First-principles data

[ωB97M-V//ωB97X-D3(BJ)] gas-phase dissociative ionization e⁻ + MoO2Cl2(OMe2) → MoOCl2(OMe2)⁺ + O + 2 e⁻ (remark: not checked against measurements): thermochemical threshold E_th(0 K) = 12.89 eV
[PBE0-D3(BJ)//ωB97X-D3(BJ)] the gas-phase dissociative electron attachment e⁻ + Ta(OEt)3 → Ta(OEt)2⁻ + OEt (remark: not checked against measurements; a ground state's spin is unsure; a structure keeps a stray imaginary mode): thermochemical threshold E_th(0 K) = 4.31 eV
[r2SCAN-D4//ωB97X-D3(BJ)] the gas-phase ion-pair formation e⁻ + AlMe(tBu) → Al(tBu)⁺ + CH3⁻ + e⁻ (remark: not checked against measurements): thermochemical threshold E_th(0 K) = 8.94 eV
[PBE0-D3(BJ)//ωB97X-D3(BJ)] gas-phase dissociative ionization e⁻ + Ti(MeCp)F3 → Ti(MeCp)F2 + F⁺ + 2 e⁻ (remark: not checked against measurements): thermochemical threshold E_th(0 K) = 22.65 eV
[r2SCAN-D4//ωB97X-D3(BJ)] gas-phase dissociative electron attachment e⁻ + InEt(hmds) → InEt + hmds⁻, hmds: bis(trimethylsilyl)amido (remark: not checked against measurements): thermochemical threshold E_th(0 K) = -0.32 eV
[ωB97M-V//ωB97X-D3(BJ)] SnO⁻ + I dissociation channel of electron attachment to an isolated SnOI molecule (remark: not checked against measurements): thermochemical threshold E_th(0 K) = 0.11 eV
[PBE0-D3(BJ)//ωB97X-D3(BJ)] gas-phase dissociative ionization e⁻ + MoCpH(CO)2 → MoCpH(CO)⁺ + CO + 2 e⁻ (remark: not checked against measurements; a ground state's spin is unsure): thermochemical threshold E_th(0 K) = 8.93 eV
[r2SCAN-D4//ωB97X-D3(BJ)] electron-impact ion-pair formation of Zr⁺ and I⁻ from gas-phase ZrI (remark: not checked against measurements; a ground state's spin is unsure; an atom's spin-orbit lowering may be too small): thermochemical threshold E_th(0 K) = 7.02 eV